| compound | symmetry | system | theory | remark | result |
|---|---|---|---|---|---|
| ScCr$_{2}$Ga$_{4}$ | I4/mmm, tetragonal | (1 0 1) surface plane, t$_{film}$ = 7.8 Å | SOGGA | doubtful: it includes the strain energy of another functional's geometry | surface energy 1.77 J/m2 |
| CsRb$_{3}$Au$_{4}$O$_{4}$ | Imm2, orthorhombic | - | r²SCAN | - | shear modulus (Hill average) 11.94 GPa; Young's modulus (Hill average) 31.51 GPa; energy of mixing from RbAuO and CsAuO in the I4/mmm structure 5.823 meV/atom; Poisson's ratio (Hill average) 0.320; longitudinal speed of sound in a polycrystal 2.555 km/s; transverse speed of sound in a polycrystal 1.315 km/s |
| Ca$_{5}$Zn$_{4}$Ga | P4/mmm, tetragonal | (1 0 1) surface plane, t$_{film}$ = 3.5 Å | SG4 | doubtful: it includes the strain energy of another functional's geometry | surface energy 0.93 J/m2 |
| TiZr$_{2}$TaSe$_{8}$ | C2/m, monoclinic | As incorporated on the Se sublattice (site 1 of 4), 1 out of 16 | MS1 | doubtful: it includes the strain energy of another functional's geometry | substitution energy 1.10 eV |